First-principles data

Q: What does r²SCAN+rVV10 give for a surface Mo atom (bonded to 10 Mo, and to C of the adsorbate; 0.2 Å above the adsorbate-free surface's top heavy atom) beside reacted thiophene (rearranged) on bare Mo(110) (coverage 0.89 per nm²) (remark: other products may be lower)?
A: The shortest bond length Mo-Mo is 2.72 Å, the longest bond length Mo-Mo is 3.20 Å and the bond length Mo-C (to the adsorbate) is 2.20 Å.